Calculated properties

With PBEsol, we obtain for BaAg2Ge2 (I4/mmm) a bulk resistivity × MFP, c direction of 11.13 10⁻¹⁶ Ω m².
With r2SCAN, we obtain for MgTi2Zn (P4mm) (remark: doubtful: two programs disagree under PBEsol) a bulk resistivity × MFP, c direction of 12.01 10⁻¹⁶ Ω m².
Calculations on KAu2P2 (I4/mmm) with r2SCAN yield a bulk resistivity × MFP, c direction of 15.53 10⁻¹⁶ Ω m².
Calculations on Ru5Al (P-62m) (on the lattice of Cu5Al) with r2SCAN yield a bulk resistivity × MFP, c direction of 7.642 10⁻¹⁶ Ω m².